DFT results

nitrogen incorporated in place of oxygen in an amorphous Ga-Zn-O network (Ga-to-Zn ratio of 2 to 1), at the oxygen site whose three bonds to gallium measured 1.84, 1.86 and 1.89 Å before defect formation by DD-PBE0 (remark: a learned potential made the glass; not checked against measurements, and a related check on crystals missed; a single hole may be bound too weakly; one site in one model) => transition level ε(+/0) measured down from the CBM 2.02 eV, transition level ε(0/-) measured down from the CBM 1.60 eV, transition level ε(+/0) measured from the VBM 2.15 eV, transition level ε(0/-) measured from the VBM 2.58 eV
interstitial molecular O$_2$ in amorphous gallium zinc oxide (Ga:Zn = 1:1), adjacent to a void, where the charge 0 state is a triplet O$_2$ molecule with one O bound to Zn (2.39 Å) and one bound to no metal by DD-PBE0 (remark: a learned potential made the glass; not checked against measurements, and a related check on crystals missed; one site in one model) => transition level ε(0/2-) measured down from the CBM 1.38 eV, transition level ε(0/-) measured down from the CBM 1.73 eV, transition level ε(-/2-) measured down from the CBM 1.04 eV